Within PBEsol, the [11-2]-oriented open step edge on the (111) face of cubic Co (cobalt metal) (Fm-3m) (unreconstructed monolayer-high step modeled by a (354) vicinal slab with 9.8 Å terraces, at the Co site having 11 neighbors within a radius of 2.94 Å) is found to have a z − z<sub>bulk</sub> (z along the outward normal of the vicinal surface) of 0.04 Å, an average bond length change relative to bulk of -0.3 %, a centre of gravity of the occupied d states referenced to the Fermi energy of -2.27 eV and a site-resolved magnetic moment of 1.65 μB.
A kink in the B step (close-packed, with a triangular microfacet) on the (111) surface of Pt (Fm-3m) (unreconstructed, from the vicinal (9 11 5) surface with kinks 6.9 Å apart and terraces 8.0 Å wide, mean over the Pt atoms with 11 neighbours within 3.32 Å) was studied in PBEsol, where its z − z<sub>bulk</sub> (z along the outward normal of the vicinal surface) equals 0.11 Å, its average bond length change relative to bulk equals 0.3 % and its centre of gravity of the occupied d states referenced to the Fermi energy equals -3.12 eV.
orthorhombic Cu<sub>3</sub>Sn (100) (Pmmn) (D0a structure, axes b < c < a, 16.4 Å slab, relaxed in the 1×1 cell, cut between atomic planes 1.35 Å apart, with Cu and Sn outermost on one side and Cu on the other, on the side cut with Cu outermost, for the Sn atom 0.93 Å below the outermost atom) was studied in r2SCAN, where its out-of-plane displacement Δz from the bulk site (positive outward) equals 0.17 Å, its in-plane displacement from the bulk position equals 0.06 Å, its partial charge from Bader analysis equals 0.25 e and its minimum Sn-Cu distance equals 2.546 Å.
A (10-11)-oriented surface of rhombohedral LiTaO<sub>3</sub> (lithium metatantalate) (R3c) (LiNbO<sub>3</sub>-type, slab thickness 16.9 Å, relaxation in 1×1 periodicity, corrugated cleavage interlocking by 0.60 Å, O outermost on each face, O lying 1.38 Å under the outermost atom of one face) was studied in r2SCAN (remark: may depend on the slab's thickness; the slab may have begun to change phase, so it may depend on the thickness), where its out-of-plane displacement Δz from the bulk site (positive outward) equals -0.06 Å, its in-plane displacement from the bulk position equals 0.05 Å, its partial charge from Bader analysis equals -1.31 e and its minimum O-Li distance equals 1.8 Å.
The [11-2]-oriented open step edge on the (111) face of CoSi<sub>2</sub> (cobalt disilicide) (CaF2-type, unreconstructed vicinal (597), 13.2 Å wide terraces terminated by a complete Si-Co-Si trilayer, monolayer-high step, lowest-energy edge (PBEsol, midpoint of the chemical potential range), 1 extra Si per period beyond the bulk and terrace composition, least coordinated atom Si (CN = 5), average for Si sites with CN = 8 within 2.76 Å) was studied in PBEsol, where its z − z<sub>bulk</sub> (z along the outward normal of the vicinal surface) equals 0.02 Å and its average bond length change relative to bulk equals -0.2 %.
Within r2SCAN, a (311)-oriented surface of cubic MgAl<sub>2</sub>O<sub>4</sub> (magnesium aluminum oxide) (Fd-3m) (spinel-type slab (14.6 Å, 1×1 cell, relaxed), cut sharing one atomic plane between the two halves, O outermost on both sides, O atom 0.92 Å deeper than the outermost atom on one face) (remark: may depend on the slab's thickness) is found to have an out-of-plane displacement Δz from the bulk site (positive outward) of 0.09 Å, an in-plane displacement from the bulk position of 0.26 Å, a partial charge from Bader analysis of -1.65 e and a minimum O-Al distance of 1.821 Å.
A (001)-oriented surface of tetragonal NbP (niobium monophosphide) (I4<sub>1</sub>md) (NbAs-type structure, 17.2 Å slab, relaxed in the 1×1 cell, cut between atomic planes 1.91 Å apart, with Nb outermost on one side and P on the other, on the side cut with Nb outermost, for the outermost P atom) was studied in r2SCAN (remark: r2SCAN probably overstates the clean faces' magnetism; the clean faces are a reconstruction, which may need heat to form), where its out-of-plane displacement Δz from the bulk site (positive outward) equals 0.72 Å, its in-plane displacement from the bulk position equals 1.67 Å, its partial charge from Bader analysis equals -1.12 e and its minimum P-Nb distance equals 2.517 Å.
A (100)-oriented surface of tetragonal ZrO<sub>2</sub> (zirconium oxide) (P4<sub>2</sub>/nmc) (tetragonal structure, 18.0 Å slab, relaxed in the 1×1 cell, cut between atomic planes 1.80 Å apart, with Zr and O outermost on both sides, for the O atom 0.06 Å below the outermost atom) was studied in r2SCAN (remark: may depend on the slab's thickness), where its out-of-plane displacement Δz from the bulk site (positive outward) equals 0.11 Å, its in-plane displacement from the bulk position equals 1.02 Å, its partial charge from Bader analysis equals -1.32 e and its minimum O-Zr distance equals 2.032 Å.